DFT results

Formula  Symmetry  System  Theory  Remark  Result
zinc monoxide (ZnO)  -  Zr at the Zn position (ZrZn), μ_i = μ_i(pure element) for every species  HSE  a hybrid suits this metal reservoir poorly; not checked against measurements  midgap formation energy -5.40 eV; defect charge state q (E_F at midgap) 2 e; defect formation energy at the valence band maximum (q = +2) -7.95 eV
cubic Sc2O3  Ia-3  P on Sc's site, on the 8a site with 6 O neighbours at a mean 2.12 Å, with the pure elements as reservoirs  HSE  a hybrid suits this metal reservoir poorly; not checked against measurements  midgap formation energy 5.76 eV; defect charge state q (E_F at midgap) 2 e; defect formation energy at the valence band maximum (q = +2) 0.05 eV; defect formation energy at the valence band maximum (q = 0) 7.17 eV
2H-molybdenum(IV) selenide  -  Hf at the Mo position (HfMo), μ_i = μ_i(pure element) for every species  rev-vdW-DF2 with HSE06 band edges  not checked against measurements  midgap formation energy -0.95 eV; defect charge state q (E_F at midgap) -2 e
α-germanium(II) telluride  -  Nb at the Ge position (NbGe), μ_i = μ_i(pure element) for every species  HSE  a hybrid suits this metal reservoir poorly; not checked against measurements  midgap formation energy 0.10 eV; defect charge state q (E_F at midgap) 0.00 e; defect formation energy at the valence band maximum (q = +1) -0.07 eV; defect formation energy at the valence band maximum (q = 0) 0.10 eV
ordered Hf0.5Zr0.5O2  P21  N at the O position (NO), chemically ordered alloy, host site 2a with 2 Zr/1 Hf/1 O coordination, d_avg = 2.21 Å, Δμ = 0 relative to the pure elements  r2SCAN with HSE06 band edges  not checked against measurements  midgap formation energy 4.67 eV; defect charge state q (E_F at midgap) -1 e
β-trisilicon tetranitride  -  interstitial Pt atom (Pt_i), μ_i = μ_i(pure element) for every species  HSE  a lower state may be missing; a hybrid suits this metal reservoir poorly; not checked against measurements  midgap formation energy 4.18 eV; defect charge state q (E_F at midgap) 0.00 e; defect formation energy at the valence band maximum (q = +2) 1.43 eV; defect formation energy at the valence band maximum (q = +1) 2.33 eV; defect formation energy at the valence band maximum (q = 0) 4.18 eV; defect formation energy at the valence band maximum (q = -2) 12.42 eV
YAG (yttrium aluminium garnet)  Ia-3d  In at the Y position (InY), μ_i = μ_i(pure element) for every species  rev-vdW-DF2 with HSE06 band edges  not checked against measurements  midgap formation energy 5.83 eV; defect charge state q (E_F at midgap) 0.00 e
anosovite-type tritantalum pentanitride  -  Fe at the Ta position (FeTa), 4c site, 6 nitrogen neighbours, average distance 2.08 Å, chemical potentials fixed at the pure-element values  r2SCAN with HSE06 band edges  not checked against measurements  midgap formation energy 5.60 eV; defect charge state q (E_F at midgap) -2 e
gallium monoarsenide (GaAs)  -  Re at the Ga position (ReGa), μ_i = μ_i(pure element) for every species  HSE  a hybrid suits this metal reservoir poorly; not checked against measurements  midgap formation energy 3.19 eV; defect charge state q (E_F at midgap) 0.00 e; defect formation energy at the valence band maximum (q = +1) 2.94 eV; defect formation energy at the valence band maximum (q = 0) 3.19 eV
aluminium antimonide (AlSb)  -  B at the Al position (BAl), μ_i = μ_i(pure element) for every species  r2SCAN+rVV10 with HSE06 band edges  not checked against measurements  midgap formation energy 2.08 eV; defect charge state q (E_F at midgap) 0.00 e
2H-tungsten(IV) selenide  -  Pd at the W position (PdW), μ_i = μ_i(pure element) for every species  rev-vdW-DF2 with HSE06 band edges  not checked against measurements  midgap formation energy 3.49 eV; defect charge state q (E_F at midgap) 0.00 e
rutile SnO2  P42/mnm  K on Sn's site, with the pure elements as reservoirs  HSE  not checked against measurements  midgap formation energy 9.60 eV; defect charge state q (E_F at midgap) -1 e; defect formation energy at the valence band maximum (q = +1) 9.23 eV; defect formation energy at the valence band maximum (q = 0) 9.84 eV; defect formation energy at the valence band maximum (q = -1) 11.03 eV; defect formation energy at the valence band maximum (q = -2) 12.50 eV
bixbyite In2O3  Ia-3  Pb on In's site, on the 24d site with 6 O neighbours at a mean 2.19 Å, with the pure elements as reservoirs  r2SCAN with HSE06 band edges  not checked against measurements  midgap formation energy 1.21 eV; defect charge state q (E_F at midgap) 1 e
cubic yttrium sesquioxide  Ia-3  C at the O position (CO), dopant-favourable growth limit, (Δμ_C, Δμ_O) = (-0.22, -5.88) eV with respect to the elements  r2SCAN with HSE06 band edges  not checked against measurements  midgap formation energy 3.25 eV
2H-tungsten(IV) sulfide  P63/mmc  In at the W position (InW), μ_i = μ_i(pure element) for every species  r2SCAN+rVV10 with HSE06 band edges  not checked against measurements  midgap formation energy 4.66 eV; defect charge state q (E_F at midgap) -1 e
α-Al2O3  R-3c  Sn on Al's site, with the pure elements as reservoirs  r2SCAN with HSE06 band edges  not checked against measurements  midgap formation energy 5.89 eV; defect charge state q (E_F at midgap) 1 e
4H-carborundum  -  Bi at the Si position (BiSi), 2b site, 4 C neighbours, mean distance 1.89 Å, μ_i = μ_i(elemental phase)  HSE  a lower state may be missing; not checked against measurements  midgap formation energy 5.50 eV; defect charge state q (E_F at midgap) 1 e; defect formation energy at the valence band maximum (q = +1) 3.94 eV
cubic SrTiO3  Pm-3m  Fe on Sr's site, with the pure elements as reservoirs  rev-vdW-DF2 with HSE06 band edges  not checked against measurements  midgap formation energy 5.62 eV; defect charge state q (E_F at midgap) 1 e
YAl3N4  Cm  O at the N position (ON), ordered alloy, lattice site 2a, coordination shell Al ×2, Y ×2 at avg. 1.99 Å, μ_i = μ_i(pure element)  rev-vdW-DF2 with HSE06 band edges  a lower state may be missing; not checked against measurements  midgap formation energy -3.57 eV; defect charge state q (E_F at midgap) 1 e
cuprite (red copper oxide)  -  interstitial Na atom (Na_i), μ_i = μ_i(pure element) for every species  r2SCAN with HSE06 band edges  a lower state may be missing; not checked against measurements  midgap formation energy 0.28 eV; defect charge state q (E_F at midgap) 1 e
zinc-blende Ge0.5Si0.5  F-43m  Ru at the Ge position (RuGe), μ_i = μ_i(pure element) for every species  r2SCAN with HSE06 band edges  not checked against measurements  midgap formation energy 0.74 eV; defect charge state q (E_F at midgap) 0.00 e
zinc-blende InSb  F-43m  interstitial As, with the pure elements as reservoirs  HSE  an unsure finite-size correction; a lower state may be missing; not checked against measurements  midgap formation energy 2.15 eV; defect charge state q (E_F at midgap) 1 e; defect formation energy at the valence band maximum (q = +1) 1.97 eV
B-ditantalum pentoxide  -  H at the O position (HO), 8f Wyckoff site, 2 Ta neighbours at a mean 1.92 Å, elemental reservoirs  r2SCAN with HSE06 band edges  not checked against measurements  midgap formation energy 3.33 eV; defect charge state q (E_F at midgap) 1 e
FeSi-type ruthenium monosilicide  -  interstitial O atom (O_i), μ_i = μ_i(pure element) for every species  rev-vdW-DF2 with HSE06 band edges  an unsure finite-size correction; a lower state may be missing; not checked against measurements  midgap formation energy 0.70 eV; defect charge state q (E_F at midgap) 0.00 e
IGZO (ZnInGaO4)  R3m  W at the Zn position (WZn), μ_i = μ_i(pure element) for every species  r2SCAN with HSE06 band edges  an unsure finite-size correction; not checked against measurements  midgap formation energy -2.95 eV; defect charge state q (E_F at midgap) 4 e
C  Fd-3m  P on C's site, with the pure elements as reservoirs  r2SCAN with HSE06 band edges  not checked against measurements  midgap formation energy 4.95 eV; defect charge state q (E_F at midgap) 1 e
ordered In0.125Al0.875N  Cm  Si at the In position (SiIn), ordered compound, μ_i set to the pure elements  rev-vdW-DF2 with HSE06 band edges  not checked against measurements  midgap formation energy -3.77 eV; defect charge state q (E_F at midgap) 1 e
gallium monophosphide (GaP)  -  H at the P position (HP), μ_i = μ_i(pure element) for every species  HSE  not checked against measurements  midgap formation energy 3.48 eV; defect charge state q (E_F at midgap) 0.00 e; defect formation energy at the valence band maximum (q = +2) 1.90 eV; defect formation energy at the valence band maximum (q = 0) 3.48 eV; defect formation energy at the valence band maximum (q = -1) 5.06 eV; defect formation energy at the valence band maximum (q = -2) 6.80 eV
alpha-tin(II) oxide  -  Be at the Sn position (BeSn), μ_i = μ_i(pure element) for every species  r2SCAN+rVV10 with HSE06 band edges  an unsure finite-size correction; not checked against measurements  midgap formation energy -1.14 eV; defect charge state q (E_F at midgap) 0.00 e
ScAl7N8  Cm  Zn on Sc's site, an ordered alloy, with the pure elements as reservoirs  HSE  a hybrid suits this metal reservoir poorly; not checked against measurements  midgap formation energy 3.37 eV; defect charge state q (E_F at midgap) -1 e; defect formation energy at the valence band maximum (q = 0) 4.95 eV; defect formation energy at the valence band maximum (q = -1) 6.05 eV
baddeleyite (zirconium(IV) oxide)  -  Er at the Zr position (ErZr), μ_i = μ_i(pure element) for every species  r2SCAN with HSE06 band edges  the guest's 4f shell is frozen; not checked against measurements  midgap formation energy 0.94 eV; defect charge state q (E_F at midgap) -1 e
elemental silicon (Si)  -  Sb at a substitutional site (SbSi), μ_i = μ_i(pure element) for every species  rev-vdW-DF2 with HSE06 band edges  not checked against measurements  midgap formation energy 0.85 eV; defect charge state q (E_F at midgap) 1 e